First-principles data

Sr2Rh3CuBi4 (space group P-4m2) / r2SCAN+rVV10 / plasma frequency 3.99 eV / rms Fermi velocity 4.79 ×10⁵ m/s / resistivity times mean free path 15.8 ×10⁻¹⁶ Ω m² / lowest plasma frequency 2.84 eV / highest plasma frequency 4.45 eV / resistivity times mean free path along best axis 12.9 ×10⁻¹⁶ Ω m²
PdCu3 (space group No. 139) / r²SCAN / plasma frequency 7.21 eV / rms Fermi velocity 8.99 ×10⁵ m/s / resistivity times mean free path 8.77 ×10⁻¹⁶ Ω m² / lowest plasma frequency 7.00 eV / highest plasma frequency 7.61 eV / resistivity times mean free path along best axis 7.81 ×10⁻¹⁶ Ω m²
Zr3O2 (space group No. 167) / r²SCAN / plasma frequency 1.63 eV / rms Fermi velocity 3.04 ×10⁵ m/s / resistivity times mean free path 60.2 ×10⁻¹⁶ Ω m² / lowest plasma frequency 1.46 eV / highest plasma frequency 1.92 eV / resistivity times mean free path along best axis 42.5 ×10⁻¹⁶ Ω m²
LaYPdGa (space group No. 38) / r²SCAN / plasma frequency 2.89 eV / rms Fermi velocity 3.49 ×10⁵ m/s / resistivity times mean free path 21.8 ×10⁻¹⁶ Ω m² / lowest plasma frequency 2.20 eV / highest plasma frequency 3.62 eV / resistivity times mean free path along best axis 15.5 ×10⁻¹⁶ Ω m²